Calculated properties

Q: What does RPBE-D3//r²SCAN+rVV10 give for acetone adsorbed on α-cristobalite SiO2(101) with 2.4 OSiMe3 and 2.4 OH per nm² (coverage 0.61 per nm², intact) (remark: not checked against measurements; distant slab atoms move, so it may depend on the cell's size; one of several forms of this termination; at best metastable, as a reacted form is lower in r2SCAN+rVV10)?
A: The adsorbate binding energy Eb (more negative = stronger binding) is -0.53 eV.

Q: What does ωB97M-V//r²SCAN+rVV10 give for SiMe2(NMe2)2 adsorbed on bare monoclinic HfO2(-111) (coverage 0.76 per nm², intact) (remark: not checked against measurements; at best metastable, as a reacted form is lower in r2SCAN+rVV10)?
A: The adsorbate binding energy Eb (more negative = stronger binding) is -2.03 eV.

Q: What does HSE06-D3//r²SCAN+rVV10 give for adsorbed CF on hydroxylated alpha-Al2O3(0001), 15.3 bridging OH/nm² (coverage 0.73 × 10¹⁴ cm⁻², molecular state) (remark: not checked against measurements)?
A: The adsorbate binding energy Eb (more negative = stronger binding) is -1.03 eV.

Task: estimate the RPBE-D3//r²SCAN+rVV10 result for Hf(OtBu)4 adsorbed on amorphous Si3N4 with 4.3 NH2 and 4.3 NH per nm² (coverage 0.43 per nm², intact) (remark: not checked against measurements; one small patch, and a learned potential made the glass; the surface is metastable, as it has a lower form).
Answer: adsorbate binding energy Eb (more negative = stronger binding) -1.13 eV

Q: What does r²SCAN+rVV10//rev-vdW-DF2 give for adsorbed MoO2 on Mo(321) (remark: the same calculation in rev-vdW-DF2 missed its lab check)?
A: The adsorption energy ΔE_ads (exothermic negative) is -8.03 eV and the formation energy referenced to solid Mo and gas-phase H2O and H2 is -3.59 eV.

Task: estimate the r²SCAN+rVV10 result for NF3 adsorbed on bare Si(100), with buckled dimers (p(2×2)) (coverage 0.85 per nm², intact) (remark: this method missed its lab check; at best metastable, as a reacted form is lower in r2SCAN+rVV10).
Answer: adsorbate binding energy Eb (more negative = stronger binding) -0.30 eV

Q: What does rev-vdW-DF2 give for W(110) with adsorbed SiH3(NiPr2) and no other surface species or termination layer (coverage 0.88 × 10¹⁴ cm⁻², molecular state) (remark: the same calculation in r2SCAN+rVV10 missed its lab check; partly dissociated, with a bond stretched by over 18%; at best metastable, as a reacted form is lower in r2SCAN+rVV10)?
A: The adsorbate binding energy Eb (more negative = stronger binding) is -3.20 eV.

Q: What does RPBE-D3//r²SCAN+rVV10 give for BCl3 on fluorinated rutile SnO2(110) (4.7 terminal F and 4.7 bridging F per nm²) (coverage 0.78 × 10¹⁴ cm⁻², molecular state) (remark: not checked against measurements; depends on the slab's thickness; at best metastable, as a reacted form is lower in r2SCAN+rVV10)?
A: The adsorbate binding energy Eb (more negative = stronger binding) is -0.28 eV.